Computed values

According to GFN1-xTB (tight binding), ordered GaP0.6As0.4 [#160] has a volume per atom of 23.0 Å³/atom. At the PBE+D3(BJ) level, MgCdZn2S4 [#156] (uniaxial [11-20] strain of -0.75%) shows a volume per atom of 21.9 Å³/atom.